DFT results

monoclinic hafnium oxide, interstitial Hf, μ$_{tot}$(q = 0) = 0 μB, μ$_{tot}$(q = -1) = 1 μB by r2SCAN (remark: from an extrapolated curve; such values missed their lab check) -> E(q = -1, R$_{eq}$ of q = 0) − E(q = -1, R$_{eq}$ of q = -1) 1.01 eV